Simulation summary

| Compound | Symmetry | Case | Theory | Remark | Result | lab value |
|---|---|---|---|---|---|---|
| HgSn3SbAs | P21/m | - | BEEF-vdW | doubtful: it includes the strain energy of another functional's geometry | E_form 0.09 eV per atom | - |
| HfTi4NbN6 (hafnium titanium niobium nitride) | Pm | - | r2SCAN meta-GGA | - | electronic DOS in a window of about ±0.4 eV centered on the Fermi energy 0.394 states/eV per atom | - |
| Mg-Mn compound Mg13Mn | C2/m | (110) facet, 14.2 Å thin film | r2SCAN meta-GGA | not the ground state | electronic DOS in a window of about ±0.2 eV centered on the Fermi energy 0.458 states/eV per atom; largest single-site spin moment (m_max) 3.886 μB | - |
| Ru-Co-Ni compound Ru5Co4Ni | P4/m | - | TM | - | electronic DOS in a window of about ±0.4 eV centered on the Fermi energy 1.230 states/eV per atom; degree of spin polarisation around E_F -5.07 %; largest single-site spin moment (m_max) 0.913 μB | - |
| Mn-Fe-Pt-Pd compound MnFe8Pt2Pd | Pm | neutral interstitial nitrogen, supercell size: 24 atoms | r2SCAN meta-GGA | not the ground state | electronic DOS in a window of about ±0.4 eV centered on the Fermi energy 0.716 states/eV per atom; degree of spin polarisation around E_F -53.07 %; total magnetization of the cell 53.41 μB; largest single-site spin moment (m_max) 3.104 μB | - |
| ordered Sn0.3125Ge0.25Si0.4375 | Pm | neutral missing tin atom (next to 1 Ge, 2 Si and 1 Sn), supercell size: 32 atoms | HSE06 hybrid DFT | - | computed HOMO-LUMO gap 0.000 eV | - |
| ordered In0.6Ga0.4P | I-4m2 | (100) facet, 4.0 Å thin film | GGA-PBEsol | - | conduction band minimum below the vacuum level 3.97 eV | - |
| MnFe3Co3Pt | P4mm | neutral Co vacancy (next to 6 Co, 2 Fe, 2 Mn and 2 Pt), 32-atom cell | GGA-PBEsol | not the ground state | avg. 1NN radial relaxation around the defect (+ outward, − inward) -0.029 Å; maximum atomic displacement in the host lattice 0.083 Å | - |
| Mg-Zr-Pt compound MgZr2Pt | - | thin film exposing the (110) face, thickness ≈ 12 Å, Cd substituted for the outermost Mg | GGA-PBEsol | - | mean NN distance 2.811 Å; z_max − z_min of the atomic positions 9.526 Å; separation between a replacement atom and the closest atom in the rest of the thin film 2.907 Å | - |
| Cs3CdBr5 (cesium cadmium bromide) | I4/mcm | substitutional gallium on the cadmium site, substitution level 1/4 | GGA-PBEsol | - | total magnetization of the cell 1 μB; largest single-site spin moment (m_max) 0.295 μB | - |
| V2Mo2Al3 | R-3m | neutral V vacancy, 28-atom cell | vdW-DF-C09 | - | electronic DOS in a window of about ±0.4 eV centered on the Fermi energy 0.614 states/eV per atom | - |
| SnPt4Se10 (tin platinum selenide) | P-3m1 | neutral interstitial platinum, 45-atom simulation cell, with respect to the elemental phases | r2SCAN+rVV10 | doubtful: it includes the strain energy of another functional's geometry | defect formation enthalpy ΔH_f 1.39 eV | - |
| Ti-Ir-Pd-In compound Ti3IrPdIn3 | P-6 | substitutional zirconium on the titanium site, substitution level 1/9 | HSE06 hybrid DFT | - | electronic DOS in a window of about ±0.4 eV centered on the Fermi energy 0.402 states/eV per atom | - |
| BaMg2Sn2 | P4/nmm | (100) surface, 7.3 Å film | r2SCAN meta-GGA | - | electronic DOS in a window of about ±0.2 eV centered on the Fermi energy 0.351 states/eV per atom | - |
| Pd8Ag | C2/m | - | r2SCAN meta-GGA | - | V/N 15.2 Å^3/atom | - |
| MgHgZn2Te4 (magnesium mercury zinc telluride) | I-42m | - | GW (G₀W₀@r2SCAN) | - | computed electronic band gap 2.06 eV | - |
| Ba-Sr-In compound BaSrIn | - | thin film exposing the (110) face, thickness ≈ 14 Å, Na substituted for the outermost Ba | HSE06 hybrid DFT | - | electronic DOS in a window of about ±0.2 eV centered on the Fermi energy 1.089 states/eV per atom | - |
| SrCaPt2SiGe5 | Amm2 | - | vdW-DF-C09 | doubtful: it includes the strain energy of another functional's geometry | E_form -0.65 eV per atom | - |
| Mo3S5Se | P3m1 | substitutional tantalum on the molybdenum site (site 2 of 3), substitution level 1/12 | rVV10 | - | computed HOMO-LUMO gap 0.000 eV | - |
| Zr3SiC | Cmcm | - | r2SCAN+SOC | - | electronic DOS in a window of about ±0.4 eV centered on the Fermi energy 0.575 states/eV per atom | - |
| RbCdInCl6 (rubidium cadmium indium chloride) | P312 | - | DFT-LDA | doubtful: it includes the strain energy of another functional's geometry | E_form -1.47 eV per atom | - |
| Au-Cu compound AuCu3 | I4/mmm | (100) facet, 7.4 Å thin film | HSE06 hybrid DFT | - | computed electronic band gap 0.00 eV | bulk AuCu3 (Fm-3m): band gap 0 eV (a metal, no gap) |
| K2SCl6 | C2/m | - | mBEEF | - | E_form -1.10 eV per atom | - |
| ordered SrMg0.5Zn0.5 | R3m | - | HSE06 hybrid DFT | - | computed electronic band gap 0.00 eV | - |